Formula	Space group	Case	Theory	Remark	Result
Pd₅Ni₅Fe₂	Pmma, orthorhombic	2 + 2 superlattice	PBEsol	-	formation energy -0.04 eV per atom
Cu₂PtAg	P2/c, monoclinic	2 + 2 superlattice	mBEEF	-	density of states within about 0.4 eV of the Fermi level 0.369 states/eV per atom
SnNiSb₂	P3m1, trigonal	-	rSCAN	-	density of states within about 0.4 eV of the Fermi level 0.568 states/eV per atom
CuCeSi	P6₃/mmc, hexagonal	-	MACE-MPA-0 (machine-learned potential)	-	formation energy -0.56 eV per atom
SnZnCo	Amm2, orthorhombic	-	PBEsol	-	density of states within about 0.4 eV of the Fermi level 0.630 states/eV per atom
Mo₆Nb₄TiTa	Cmmm, orthorhombic	1 + 1 superlattice	r2SCAN	-	volume 16.5 Å³ per atom
Sr2OTe	P4/nmm	-	HSE06	-	volume 27.3 Å³ per atom
Cu3Al	Pmmn	-	HSE06	-	density of states within about 0.4 eV of the Fermi level 0.253 states/eV per atom
Sn₂Pb₃Sr₃O₂	R-3m, rhombohedral	1 + 1 superlattice	r²SCAN+rVV10	doubtful: it includes the strain energy of another functional's geometry	formation energy -1.10 eV per atom
Li₂Se₂AsPS₂	Pm, monoclinic	1 + 1 superlattice	LDA	-	bulk modulus 42 GPa
InPdNiCoSb	Pmc2₁, orthorhombic	2 + 2 superlattice	r2SCAN	doubtful	largest spin moment on one atom 0.789 μB
Ru₃V₂Ge₂	R3m, rhombohedral	-	PBEsol	-	formation energy -0.35 eV per atom